## O7PbV2 in No. 5
r2SCAN+U results
shear modulus: 30 GPa
Young's modulus: 79 GPa